Computed values

HSE06 (partly with r²SCAN force constants) + T-matrix and Boltzmann transport gives a Ni interstitial defect in zinc-blende aluminium phosphide [F-43m, no. 216] (1 × 10²⁰ neutral defects per cubic centimeter) (remark: the same calculation in r2SCAN missed its lab check; rough, as an atom is too loosely held to be harmonic) a phonon thermal conductivity at 300 K including only the defect's force-constant perturbation and not its mass of 69.3 W m⁻¹ K⁻¹.
LAK on r²SCAN geometries predicts that an In atom (bonded to 5 O at 2.05 to 2.24 Å) in amorphous In-Ga-Zn-O (In:Ga:Zn = 3:1:1) (no defects, quench #7) (remark: such values missed their lab check, which had only other elements; a learned potential made the glass) has a ¹¹⁵In NMR quadrupolar coupling parameter C_Q of 278 MHz.